Calculated properties

| Crystal | Space group | Case | Theory | Lowest Γ-point phonon frequency excluding acoustic modes (imaginary reported as negative) [cm⁻¹] |
|---|---|---|---|---|
| MgCd3S4 | R3m | -3% biaxial strain in the (10-10) plane | PBEsol | 29.71 |
| A15 AuTa3 | - | +0.5% (001) biaxial strain | MACE-MPA-0 (machine-learned potential) | 52.61 |
| h-BN | P6_3/mmc | - | r2SCAN+rVV10 | 53.70 |
| tetragonal Ir2HfLa | P4/mmm | - | HISS | 79.56 |
| Pt2Mo-type Ni2V | - | -1.6% (001) biaxial strain | HSE06 | 195.0 |
| TiRu2CN2 | P-3m1 | - | PBEsol | -299.2 |
| tetragonal GaAlIn2S4 | I-42m | - | HSE06 | -59.00 |
| Na2Cu2ZrTe4 | C2/m | - | MACE-MPA-0 (machine-learned potential) | 36.37 |
| BaMgCu | P-6m2 | - | PET-OMAD-S (machine-learned potential) | 68.85 |
| orthorhombic GaCdNi | Amm2 | - | PBEsol | 51.48 |
| tetragonal CuAg2AsTe4 | I-4 | +1% (110) biaxial strain | r2SCAN | 25.18 |
| tetragonal CuCdLa2 | P4/mmm | - | r2SCAN | 70.64 |